HSE12s gives P_{V} (site 1 of 3) in pentavanadium octasulfide (C2/m, No. 12) (dopant: P, 5%) a net spin moment of the cell of 34 μB and a largest spin moment on one atom of 1.943 μB.
r2SCAN+D3(BJ) gives a neutral Ir vacancy in IrAlF6 (R-3) (32-atom cell) a net spin moment of the cell of 3 μB and a largest spin moment on one atom of 0.544 μB.
AM05 gives Si_{B} (site 1 of 2) in Al3InB2As6 (P1, No. 1) (site fraction 1/4) (remark: doubtful) a net spin moment of the cell of 0.000 μB and a largest spin moment on one atom of 0.000 μB.
PBEsol predicts that a neutral Na-on-Ni antisite in Na2NiSnO4 (P2/m) (32-atom cell) has a net spin moment of the cell of 5 μB and a largest spin moment on one atom of 1.313 μB.
r2SCAN gives Cu_{Ni} in Al2NiCoIr2Zr2 (P-4m2, No. 115) (site fraction 1/4) (remark: doubtful) a net spin moment of the cell of 5.523 μB.
r2SCAN gives Ir_{Sn} in rock salt tin(II) telluride (Fm-3m, No. 225) (site fraction 1/16) (remark: doubtful) a net spin moment of the cell of 1 μB and a largest spin moment on one atom of 0.359 μB.
r2SCAN gives neutral V_{F} (site 3 of 3) in a sheet of tin hafnium fluoride (Sn2HfF8) (33 atoms/cell) a net spin moment of the cell of 1 μB and a largest spin moment on one atom of 0.119 μB.
PBEsol+D3(BJ) predicts that Sn_{Te} in hexagonal cadmium telluride (site fraction 1/18) (remark: doubtful) has a net spin moment of the cell of 0.251 μB and a largest spin moment on one atom of 0.038 μB.
mBEEF gives neutral Nb_{Cr} in a sheet of niobium chromium selenide (NbCr2Se6) (27 atoms/cell) (remark: doubtful) a net spin moment of the cell of 12.88 μB.
WC predicts that neutral V_{Li} in rubidium lithium fluoride (RbLi2F3) (I4/mmm, No. 139) (30 atoms/cell) has a net spin moment of the cell of 1 μB and a largest spin moment on one atom of 0.094 μB.
LDA gives neutral V_{O} (next to 3 Mg and 3 Ni) in magnesium nickel oxide (Mg2NiO3) (P-3m1, No. 164) (54 atoms/cell) a net spin moment of the cell of 16 μB and a largest spin moment on one atom of 1.500 μB.
r2SCAN predicts that a neutral Co-on-Al antisite (next to 6 Al, 2 Co, 4 Ni and 2 Rh) in RhCoNi4Al6 (Pmm2) (24-atom cell) (remark: doubtful) has a net spin moment of the cell of 5.238 μB and a largest spin moment on one atom of 1.863 μB.
PBEsol gives neutral V_{In} (site 2 of 3) in scandium indium aluminum nitride (ScIn6AlN8) (C2/m, No. 12) (32 atoms/cell) (remark: doubtful: the moment doesn't fit the electron count, so bands are partly filled on this k-mesh) a net spin moment of the cell of 2.227 μB and a largest spin moment on one atom of 0.275 μB.
r2SCAN predicts that a neutral Cu-on-Sr antisite in Sr2CuB2O6 (P21/c) (44-atom cell) has a net spin moment of the cell of 5 μB and a largest spin moment on one atom of 0.670 μB.
r2SCAN gives neutral Y_{i} in yttrium nickel antimonide (Y6NiSb2) (P-62m, No. 189) (27 atoms/cell) (remark: doubtful) a net spin moment of the cell of 7.78 μB.
LDA predicts that a vanadium-for-molybdenum substitution in 2H-molybdenum diselenide (dopant: V, 25%) (remark: doubtful: the moment doesn't fit the electron count, so bands are partly filled on this k-mesh) has a net spin moment of the cell of 0.744 μB and a largest spin moment on one atom of 0.680 μB.
vdW-DF gives In_{Ca} in tetragonal calcium chloride (site fraction 1/8) a net spin moment of the cell of 0.999 μB and a largest spin moment on one atom of 0.436 μB.
PBEsol gives a neutral P interstitial in SrP4 (P21/c) (30-atom cell) (remark: doubtful) a net spin moment of the cell of 0.397 μB and a largest spin moment on one atom of 0.043 μB.
PBEsol predicts that Ru substituting for Fe in LiLa2FeO6 (R-3) (1 in 4) (remark: not the ground state) has a net spin moment of the cell of 11.92 μB and a largest spin moment on one atom of 2.233 μB.
r2SCAN predicts that Nb_{Sn} in TlHSnF6 (P1, No. 1) (site fraction 1/4) has a net spin moment of the cell of 1 μB and a largest spin moment on one atom of 0.802 μB.
TASK predicts that K_{Sr} (8-fold site) in tristrontium silicate (I4/mcm, No. 140) (site fraction 1/12) has a net spin moment of the cell of 1 μB and a largest spin moment on one atom of 0.290 μB.
AK13 predicts that Cd_{Sc} in scandium indium gallium nitride (Sc2In2GaN5) (Immm, No. 71) (site fraction 1/6) has a net spin moment of the cell of 0.959 μB and a largest spin moment on one atom of 0.127 μB.
PBEsol+U predicts that Ir substituting for Ti in ilmenite NiTiO3 (R-3) (1 in 8) (remark: not the ground state) has a net spin moment of the cell of 15 μB and a largest spin moment on one atom of 1.737 μB.
r2SCAN predicts that neutral V_{La} (site 1 of 4) in lanthanum yttrium oxide (La4Y2O9) (Cm, No. 8) (30 atoms/cell) has a net spin moment of the cell of 3 μB and a largest spin moment on one atom of 0.691 μB.